First-principles data

Formula	Case	Theory	Remark	Result
Cu(100) (clean surface)	ordered monolayer of the phosphonic acid C10H6F17O3P (R-PO(OH)2 → RPO3* + H2, R = 1H,1H,2H,2H-perfluorodecyl), surface density 2.63 molecules per nm², 1 in each cell	BEEF-vdW on rev-vdW-DF2 geometries	this kind of calculation missed its lab check; such changes were mostly too negative	change in work function after coating (Δφ) 1.77 eV
alpha-phase Al<sub>2</sub>O<sub>3</sub> with a clean exposed (0001) plane	ordered monolayer of the carboxylic acid C7H6O2 (R-COOH → RCOO* + H*, R = phenyl, H* on a surface anion), surface density 2.56 molecules per nm², 1 in each cell	rev-vdW-DF2	this kind of calculation missed its lab check; such changes were mostly too negative	coating-induced vacuum level shift without band bending -0.32 eV